Simulation summary

compound; system; method; remark; mean energy of the minority-spin Mo d level in the conduction band above the valence band edge [eV]; lowest energy of the minority-spin Mo d-like level lying in the conduction band, measured from the valence-band maximum [eV]; top of the minority-spin Mo d level in the conduction band above the valence band edge [eV]; filling fraction of the minority-spin Mo d level resonant with the conduction band [%]; minority-spin Mo d conduction-band level weight on Mo [%]
Zn2SnO4 (P4122) doped with 3.1×10^21 cm^-3 Mo on Zn sites (12.5% substitution); periodically repeated neutral dopants, site with 6 O neighbors, r2SCAN lattice constants of the pristine host, no SOC; r2SCAN; "not checked against measurements; the valence band edge is ill-defined"; 4.72; 4.16; 5.21; 0.0; 67